{"formula": "Si diffusion along the coincidence interface of Rh(111) with Al-terminated α-Al2O3(0001)", "case": "matched at 3:1 surface cells, rotated by 30°, Al2O3 strained by -2.2% and -2.2%", "xc": "RPBE", "remark": "the same calculation in r2SCAN missed its lab check; an idealized interface; the cell's two interfaces act on each other across the thin layer", "migration barrier of the pair of substitutional Si and a vacancy on Rh sites (along [-101]) [eV]": 0.92, "migration barrier of the pair of substitutional Si and a vacancy on Rh sites (along [1-21]) [eV]": 0.92, "migration barrier of the Si interstitial or interstitialcy (along [-101]) [eV]": 2.14, "migration barrier of the Si interstitial or interstitialcy (along [1-21]) [eV]": 2.14}